Computed values

According to SCAN, Ag7AuSn (Imm2) (remark: doubtful: it includes the strain energy of another functional's geometry) has an energy of mixing from Au8Sn and Ag8Sn in the I4/mmm structure of -28.04 meV/atom.